We ran r²SCAN on r²SCAN+rVV10 geometries on the reaction S-S + CH3OH → S-OCH3 + H-S of one molecule with one S-S bond in GeS₂ in the amorphous state (one selected 2.06 Å bond with a low TS, the attacked S bonded to 1 S and 1 Ge, the leaving S bonded to 1 S and 1 Ge at 100° to the bond) (remark: not checked against measurements; a learned potential made the glass) and found that its insertion energy of the intact molecule from the gas phase to a site beside the bond in the empty glass is -0.31 eV.
When the reaction Ge-O + HCl → Ge-Cl + H-O of one molecule with one Ge-O bond in GeO₂ in the amorphous state (attack on Ge bonded to 4 O, cleaving one typical 1.74 Å bond to O that bridges 2 Ge at 126°) is calculated with PBE0-D3(BJ) on r²SCAN+rVV10 geometries (remark: not checked against measurements; a learned potential made the glass), the insertion energy of the intact molecule from the gas phase to a site beside the bond in the empty glass is -0.14 eV.
We ran r²SCAN on r²SCAN+rVV10 geometries on the reaction Si-C + H2 → Si-H + H-C of one molecule with one Si-C bond in amorphous hydrogenated silicon carbonitride (a-SiCN:H) containing 21 at.% hydrogen (Si₄₆N₃₂C₂₆H₂₈ model) (local geometry of one 2.03 Å bond selected for an energetically low transition state: target Si linked to 2 N and 2 C, outgoing C to 4 Si with back bonds at 112°, 121° and 131° to the reacting bond) (remark: not checked against measurements; the glass is a bond-switching model; this glass's gap and easiest reactions may be those of defects) and found that its insertion energy of the intact molecule from the gas phase to a site beside the bond in the empty glass is 0.17 eV.
When the reaction Hf-O + NH3 → Hf-NH2 + H-O of one molecule with one Hf-O bond in Hf₂Si₂O₅N₂ in the amorphous state (at one 1.89 Å bond picked as typical, with the attacked Hf bonded to 3 O and 2 N, and the leaving O to 1 Si and 1 Hf at an angle of 157° to the bond) is calculated with r²SCAN+rVV10 (remark: not checked against measurements; a learned potential made the glass; the search is unsure in glasses with a metal), the insertion energy of the intact molecule from the gas phase to a site beside the bond in the empty glass is -0.67 eV.
We ran r²SCAN+rVV10 on the reaction Ge-Se + HCl → Ge-Cl + H-Se of one molecule with one Ge-Se bond in GeSe₂ in the amorphous state (attack on Ge bonded to 4 Se, cleaving one typical 2.35 Å bond to Se that bridges 2 Ge at 107°) (remark: not checked against measurements; a learned potential made the glass) and found that its insertion energy of the intact molecule from the gas phase to a site beside the bond in the empty glass is 0.31 eV.
When the reaction Ge-Se + NH3 → Ge-NH2 + H-Se of one molecule with one Ge-Se bond in GeSe in the amorphous state (a 2.4 Å bond chosen as representative, in a 94° Ge–Se–Ge bridge, with 2 Se and 2 Ge on the attacked Ge and 2 Ge on the leaving Se) is calculated with PBE0-D3(BJ) on r²SCAN+rVV10 geometries (remark: not checked against measurements; a learned potential made the glass; other bonds change too), the insertion energy of the intact molecule from the gas phase to a site beside the bond in the empty glass is 0.09 eV.
When the reaction Si-O + NH3 → Si-NH2 + H-O of one molecule with one Si-O bond in Zn₂SiO₄ in the amorphous state (attack at Si with 4 O nearest neighbors, breaking a typical 1.64 Å bond to O, which has 1 Si and 2 Zn neighbors and bond angles of 121° and 125° with that bond) is calculated with PBE0-D3(BJ) on r²SCAN+rVV10 geometries (remark: not checked against measurements; a learned potential made the glass; other bonds change too; the search is unsure in glasses with a metal), the insertion energy of the intact molecule from the gas phase to a site beside the bond in the empty glass is 0.81 eV.
We ran rev-vdW-DF2 on r²SCAN+rVV10 geometries on the reaction Si-O + HBr → Si-Br + H-O of one molecule with one Si-O bond in MgSiO₃ in the amorphous state (single site picked for low TS energy, d(Si–O) = 1.64 Å, attacked Si coordination 4 O, leaving O coordination 1 Si + 2 Mg, angles to the bond at that O = 116°, 134°) (remark: not checked against measurements; a learned potential made the glass; other bonds change too; the search is unsure in glasses with a metal) and found that its insertion energy of the intact molecule from the gas phase to a site beside the bond in the empty glass is 1.17 eV.
We ran r²SCAN on r²SCAN+rVV10 geometries on the reaction Al-O + HCl → Al-Cl + H-O of one molecule with one Al-O bond in amorphous Al2SiO5 (at one 1.75 Å bond picked as typical, with the attacked Al bonded to 4 O, and the leaving O to 1 Si and 2 Al at angles of 116° and 150° to the bond) (remark: not checked against measurements; a learned potential made the glass; the search is unsure in glasses with a metal) and found that its insertion energy of the intact molecule from the gas phase to a site beside the bond in the empty glass is 3.94 eV.
When the reaction Si-C + HBr → Si-Br + H-C of one molecule with one Si-C bond in OSG network (SiCOH) of composition Si₃₂C₁₆O₄₈H₃₂ whose bridging units are 25% CH₂ (one site picked for a low-lying product, d(Si–C) = 1.87 Å, attacked Si bound to 2 O + 2 C, leaving C to 2 H + 2 Si, ∠Si–C–X = 103°, 114°, 116°) is calculated with rev-vdW-DF2 on r²SCAN+rVV10 geometries (remark: not checked against measurements; the glass is a bond-switching model), the insertion energy of the intact molecule from the gas phase to a site beside the bond in the empty glass is -0.37 eV.
We ran r²SCAN+rVV10 on the reaction Al-O + H2S → Al-SH + H-O of one molecule with one Al-O bond in LaAlO₃ in the amorphous state (single site picked for low TS energy, d(Al–O) = 1.73 Å, attacked Al coordination 4 O, leaving O coordination 2 Al + 1 La, angles to the bond at that O = 114°, 138°) (remark: not checked against measurements; a learned potential made the glass; other bonds change too; the search is unsure in glasses with a metal; includes a lasting rearrangement of the glass) and found that its insertion energy of the intact molecule from the gas phase to a site beside the bond in the empty glass is 1.01 eV.
We ran r²SCAN+rVV10 on the reaction Al-O + H2 → Al-H + H-O of one molecule with one Al-O bond in HfAl₂O₅ in the amorphous state (single reaction site picked for a low TS: breaking bond 1.8 Å, first shell of attacked Al 4 O, first shell of leaving O 3 Al, angles to the bond at leaving atom 120° and 131°) (remark: not checked against measurements; a learned potential made the glass; other bonds change too; the search is unsure in glasses with a metal; includes a lasting rearrangement of the glass) and found that its insertion energy of the intact molecule from the gas phase to a site beside the bond in the empty glass is 0.52 eV.